DFT results

[DFT-HSE06] zinc-blende ZnS, substitutional Al impurity at the Zn site paired with a substitutional Al impurity at the Zn site, minimum-energy configuration at every charge state (remark: the pair may not be bound; not checked against measurements): trap level Et − Ev (0/+2) = 3.03 eV, ∂(ε(+2/0) − E_VBM)/∂P = -17 meV/GPa, shift per unit pressure of the (+2/0) trap depth measured from the conduction band edge, EC − ET = 80 meV/GPa